We ran scalar-relativistic r2SCAN on a two-atom system of uncharged Nb and Lu in free space (lowest electronic state found, relative to the separate atoms) (remark: not checked against measurements) and found that its interaction energy at a separation of 1.4 Å is 30.90 eV, its interaction energy at a separation of 1.5 Å is 18.36 eV, its interaction energy at a separation of 1.6 Å is 10.45 eV, its interaction energy at a separation of 1.8 Å is 2.669 eV, its interaction energy at a separation of 2 Å is -0.308 eV and its interaction energy at a separation of 2.2 Å is -1.376 eV.